| Formula | Case | Method | Remark | Phonon thermal conductivity at room temperature with the defect's mass mismatch but unchanged force constants [W/m·K] |
|---|---|---|---|---|
| 3C-SiC | Gd_Si center, q = -1, defect density 1×10²⁰ cm⁻³, without phonon-carrier scattering | HSE06 (partly with r2SCAN force constants) + T-matrix and Boltzmann transport | the same calculation in r2SCAN missed its lab check on dopants that give free carriers; from a small supercell, whose images affect the defect strongly | 192 |